r2SCAN+rVV10 and r2SCAN run on cubic lead diselenide (space group Pa3̄, #205) finished: Fröhlich polaron coupling constant for holes = 0.689, hole polaron binding energy = 11 meV, polaronic hole mass = 0.26 m_e, mean longitudinal optical phonon energy = 15 meV
r2SCAN run on monoclinic BaMo₂TeO₉ finished: Fröhlich polaron coupling constant for holes = 7.58, mean longitudinal optical phonon energy = 47 meV
r2SCAN+rVV10 and r2SCAN run on tetragonal Sr₃CaSe₄ (space group P4/mmm, #123) finished: Fröhlich polaron coupling constant for holes = 2.16, hole polaron binding energy = 59 meV, polaronic hole mass = 1.1 m_e, mean longitudinal optical phonon energy = 27 meV
r2SCAN+rVV10 and r2SCAN run on PtSe2 (space group R-3m) finished: Fröhlich polaron coupling constant for holes = 0.071, hole polaron binding energy = 2.0 meV, polaronic hole mass = 1.0 m_e, mean longitudinal optical phonon energy = 28 meV
r2SCAN+rVV10 and r2SCAN run on tetragonal MgBeSn₂As₄ (space group I4̄, #82) finished: Fröhlich polaron coupling constant for holes = 0.193, hole polaron binding energy = 6.1 meV, polaronic hole mass = 0.34 m_e, mean longitudinal optical phonon energy = 32 meV
r2SCAN run on monoclinic K₃NpO₄(OH)₂·2H₂O (space group P2₁/c, #14) finished: Fröhlich polaron coupling constant for holes = 9.00, mean longitudinal optical phonon energy = 45 meV
r2SCAN+rVV10 and r2SCAN run on triclinic CAs₂O₅ (space group P1, #1) finished: Fröhlich polaron coupling constant for holes = 4.76, hole polaron binding energy = 323 meV, mean longitudinal optical phonon energy = 63 meV
r2SCAN run on tetragonal LaYO₂Te (space group I4mm, #107) finished: Fröhlich polaron coupling constant for holes = 2.09, hole polaron binding energy = 78 meV, polaronic hole mass = 1.0 m_e, mean longitudinal optical phonon energy = 36 meV
r2SCAN+rVV10 and r2SCAN run on hexagonal WMoS₄ (space group P6̄m2, #187) finished: Fröhlich polaron coupling constant for holes = 0.007, hole polaron binding energy = 0.31 meV, polaronic hole mass = 0.71 m_e, mean longitudinal optical phonon energy = 47 meV
r2SCAN run on chalcopyrite Ga2AsP (space group I-42d) finished: Fröhlich polaron coupling constant for holes = 0.189, hole polaron binding energy = 8.1 meV, polaronic hole mass = 0.39 m_e, mean longitudinal optical phonon energy = 42 meV
r2SCAN run on monoclinic TlHPO₃ (space group P2₁/c, #14) finished: Fröhlich polaron coupling constant for holes = 7.98, mean longitudinal optical phonon energy = 30 meV
r2SCAN+rVV10 and r2SCAN run on C4H5LiO2 (space group C2/c) finished: Fröhlich polaron coupling constant for holes = 3.07, hole polaron binding energy = 181 meV, polaronic hole mass = 4.8 m_e, mean longitudinal optical phonon energy = 57 meV
r2SCAN run on monoclinic Zn₂Pd₃O₈ (space group C2/m, #12) finished: Fröhlich polaron coupling constant for holes = 1.56, hole polaron binding energy = 76 meV, polaronic hole mass = 3.7 m_e, mean longitudinal optical phonon energy = 49 meV
r2SCAN run on triclinic BaSrSi₄O₄N₄ (space group P1, #1) finished: Fröhlich polaron coupling constant for holes = 6.80, mean longitudinal optical phonon energy = 53 meV
r2SCAN run on orthorhombic LaBiO₃ (space group Pnma, #62) finished: Fröhlich polaron coupling constant for holes = 3.30, hole polaron binding energy = 172 meV, polaronic hole mass = 2.6 m_e, mean longitudinal optical phonon energy = 50 meV
r2SCAN run on monoclinic Bi₂MgPtO₆ (space group P2₁/c, #14) finished: Fröhlich polaron coupling constant for holes = 2.66, hole polaron binding energy = 132 meV, polaronic hole mass = 2.7 m_e, mean longitudinal optical phonon energy = 48 meV
r2SCAN+rVV10 and r2SCAN run on SrCa4Te5 (space group I4/mmm) finished: Fröhlich polaron coupling constant for holes = 1.33, hole polaron binding energy = 35 meV, polaronic hole mass = 0.67 m_e, mean longitudinal optical phonon energy = 26 meV
r2SCAN+rVV10 and r2SCAN run on monoclinic Ca₄Te₃S (space group P2/c, #13) finished: Fröhlich polaron coupling constant for holes = 1.41, hole polaron binding energy = 42 meV, polaronic hole mass = 0.58 m_e, mean longitudinal optical phonon energy = 30 meV
r2SCAN run on monoclinic yttrium fluoroselenide (space group P2₁/m, #11) finished: Fröhlich polaron coupling constant for holes = 2.16, hole polaron binding energy = 80 meV, polaronic hole mass = 1.0 m_e, mean longitudinal optical phonon energy = 36 meV
r2SCAN run on orthorhombic SrCa₃S₄ (space group Cmmm, #65) finished: Fröhlich polaron coupling constant for holes = 2.11, hole polaron binding energy = 88 meV, polaronic hole mass = 1.3 m_e, mean longitudinal optical phonon energy = 41 meV
r2SCAN run on PdF4 (space group Fdd2) finished: Fröhlich polaron coupling constant for holes = 1.78, mean longitudinal optical phonon energy = 67 meV
r2SCAN+rVV10 and r2SCAN run on RbI3 (space group Pnma) finished: Fröhlich polaron coupling constant for holes = 5.76, mean longitudinal optical phonon energy = 12 meV
r2SCAN run on monoclinic Ge₂Ta₂O₈(SO₄) (space group Cc, #9) finished: Fröhlich polaron coupling constant for holes = 9.03, mean longitudinal optical phonon energy = 69 meV
r2SCAN run on orthorhombic YSi₃N₅ (space group P2₁2₁2₁, #19) finished: Fröhlich polaron coupling constant for holes = 5.24, hole polaron binding energy = 352 meV, mean longitudinal optical phonon energy = 63 meV
r2SCAN+rVV10 and r2SCAN run on orthorhombic CsCuZrSe₃ (space group Cmcm, #63) finished: Fröhlich polaron coupling constant for holes = 2.19, hole polaron binding energy = 42 meV, polaronic hole mass = 0.74 m_e, mean longitudinal optical phonon energy = 20 meV
r2SCAN+rVV10 and r2SCAN run on YInTeS (space group R3m) finished: Fröhlich polaron coupling constant for holes = 0.835, hole polaron binding energy = 20 meV, polaronic hole mass = 0.33 m_e, mean longitudinal optical phonon energy = 24 meV
r2SCAN+U run on hexagonal perovskite barium nickelate finished: Fröhlich polaron coupling constant for holes = 7.00, mean longitudinal optical phonon energy = 26 meV